Simulation summary

formula & case & theory & remark & transition-state energy referenced to the reactants at infinite separation [eV] & activation energy from the adsorbed state [eV] & final-state energy with products adsorbed, relative to reactants at infinite separation [eV] & reaction energy from the separated reactants to the separated products [eV] \\
\hline
amorphous SiO2 with 4.1 OH per nm² & reaction O-[C3H9Si]* + MoO2Br2 → O-MoO2Br* + [C3H9Si]Br at a full inhibitor layer of (dimethylamino)trimethylsilane (bound by SiMe3(NMe2) + H* → SiC3H9* + C2H7N; 2.8 per nm²), less one molecule per cell,, 1.45 nm² cell & optB88-vdW//r²SCAN+rVV10 & not checked against measurements; one patch of a glass that a learned potential made; the slab has a lower form & 1.02 & 1.71 & -0.27 & 0.55 \\